DFT results

DFT (r2SCAN) gives MgAgZnAl (F-43m, no. 216) a DOS at EF of 0.28 per eV per atom.
DFT (r2SCAN) gives KYW2O8 (C2/c, no. 15) a single-crystal elastic constant C46 of -16.4 GPa.
r2SCAN+rVV10 predicts that C13H14AgClN2O4S2 (P-1, no. 2) has a single-crystal elastic constant C11 of 16.6 GPa, a single-crystal elastic constant C12 of 7.9 GPa, a single-crystal elastic constant C13 of 10.5 GPa, a single-crystal elastic constant C22 of 37.5 GPa, a single-crystal elastic constant C23 of 13.1 GPa and a single-crystal elastic constant C33 of 24.4 GPa.
DFT (r2SCAN) predicts that MgNiIr4Ga2 (P4/mmm) has a shortest Ir–Ga bond length of 2.57 angstrom, a shortest Ni–Ir bond length of 2.57 angstrom and a shortest Mg–Ir bond length of 2.64 angstrom.
r2SCAN+rVV10 predicts that Li3TaSeS3 (R3m, no. 160) has an E_above_hull of 87 meV atom⁻¹, a cohesive energy per atom of 4.39 eV/atom, a D_calc of 2.84 g/cc and a SOC-corrected formation energy of -1.252 eV/atom.
r2SCAN shifted to the HSE06 gap gives CuPdO2 (Pmna, no. 53) a refractive index n (λ → ∞) of 2.69, an electronic part of the relative permittivity (εel) of 7.21, a real part of the complex refractive index at 589 nm of 2.92, a long-wavelength refractive-index anisotropy of 0.256, a birefringence (λ = 589 nm) of 0.317 and an Abbe's number of 7.9.
r2SCAN+rVV10 predicts that Rb2AgPSe4 (P-1, no. 2) has a valence-band separation Ev1 − Ev2 of 0.03 eV.
r2SCAN+rVV10 shifted to the HSE06 gap predicts that TeBr2 (P1, no. 1) has a refractive index (589 nm, 17° from c) of 3.21, a n(589 nm) at 14° from the b axis of 3.41 and an index of refraction at 589 nm along a principal axis tilted 32° from a of 5.55.
DFT (r2SCAN) predicts that VCr2Rh9 (P4/mmm, no. 123) has a K0 of 241 GPa.
r2SCAN+rVV10 predicts that Pt2Bi3 (R-3c) has a single-crystal elastic constant C11 of 141 GPa, a single-crystal elastic constant C12 of 93.5 GPa, a single-crystal elastic constant C13 of 71.9 GPa, a single-crystal elastic constant C33 of 93.2 GPa, a single-crystal elastic constant C44 of 16.4 GPa and a single-crystal elastic constant C14 of 3.1 GPa.
r2SCAN+rVV10 gives RbLaZnSe3 (Cmcm, no. 63) a Bader partial charge averaged over Rb sites of 0.82 e, a Bader partial charge averaged over La sites of 1.85 e, a Bader partial charge averaged over Zn sites of 0.71 e and a Bader partial charge averaged over Se sites of -1.13 e.
r2SCAN+rVV10 predicts that RbTlS (P3m1, no. 156) has a mean atomic volume of 33 Å3/atom.
DFT (r2SCAN) predicts that Pd9In2Sn (P4/mmm, no. 123) has an ωp of 4.14 eV, a root-mean-square Fermi velocity of 3.88 ×10⁵ m/s, an electrical resistivity times electron MFP of 13.2 ×10⁻¹⁶ Ω m², a smallest principal plasma frequency of 3.70 eV, a largest intraband plasma frequency of 4.34 eV and a figure of merit ρλ along the optimal transport axis of 12.7 ×10⁻¹⁶ Ω m².
DFT (r2SCAN) gives ZrNiRhIr (Pmmm, no. 47) an unscreened intraband plasma energy of 5.13 eV, a minimum principal-axis bare plasma energy ħω_p,min of 4.65 eV, a position of the lowest plasmon resonance of 9.39 eV, a solar absorptance αs (opaque) of 40 %, a daylight transmission at 10 nm thickness of 14 % and a spectral extent of optical hyperbolicity of 0.00 eV.
hybrid DFT (HSE06) gives TiRh4Pt4 (Cm, no. 8) a calculated electronic band gap of 0.0 eV.
DFT (r2SCAN) gives YMgAu2Ga2 (P-3m1, no. 164) a calculated electronic band gap of 0.0 eV.